According to LDA, tetragonal NiP2U in P4/nmm, #129 ((001) plane strained biaxially by +1%) has a D(E) averaged from about 0.2 eV below to about 0.2 eV above EF of 1.348 states/eV per atom, a spin polarisation of the electronic states near the Fermi level of 61.82 % and a largest single-site spin moment (m_max) of 0.880 μ_B.

At the PBEsol level, a sheet of ZnCl2 (+0.75% biaxial strain in its plane) (remark: without LO-TO splitting) shows a highest optical phonon frequency at Γ of 275 cm⁻¹.

At the MACE-MPA-0 (machine-learned potential) level, tetragonal La2P3Pd4 in I-4m2, #119 shows a compression modulus of 110 GPa.

At the HSE06 level, Li2BeSiTe4 in P1 shows a calculated smallest valence-to-conduction band gap at the same k-point of 1.384 eV and a direction-averaged hole mass mh (harmonic mean) of 0.594 mₑ.

According to CHGNet 0.3.0 (machine-learned potential), MgCu2SiSe4 in Pmn21 (+0.5% uniaxial strain along [010]) has an E(ε) − E(0) of 0.031 meV/atom and a σ (uniaxial, tension positive) of 0.101 GPa.

According to HSE06, RbLiH2Br2Cl2 in C2 (C2 order with 44% unlike pairs) has a formation energy of -1.17 eV atom⁻¹.

At the BLYP level, tetragonal HfNi4S4 in I-42m, #121 ((110) in-plane biaxial strain of +1%, no out-of-plane cell relaxation) shows a D(E) averaged from about 0.2 eV below to about 0.2 eV above EF of 0.903 states/eV per atom.

At the PET-OMAD-S (machine-learned potential) level, trigonal SSe3Sn3Te2 in P3m1, #156 (remark: doubtful: it includes the strain energy of another functional's geometry) shows a formation energy of -0.25 eV atom⁻¹.

At the HSE03+SOC level, trigonal Mo2Se8Sn in P-3m1, #164 shows a calculated Eg of 0.00 eV.

At the SevenNet-0 (machine-learned potential) level, rhombohedral HgPb2SnTe4 in R-3m, #166 shows an elastic tensor component C11 of 32.41 GPa, an elastic tensor component C12 of 53.07 GPa, an elastic tensor component C13 of 28.48 GPa, an elastic tensor component C33 of 50.76 GPa and an elastic tensor component C44 of -28.12 GPa.

According to PBEsol+D3(BJ), tetragonal Ag3CuS2 in I4_1/a, #88 ((001) plane strained biaxially by +1.6%) (remark: doubtful) has a direction-averaged hole mass mh (harmonic mean) of 0.645 mₑ.

At the PBEsol level, rhombohedral CoPdSi4 in R-3m, #166 shows a V/N of 14.1 Å3/atom.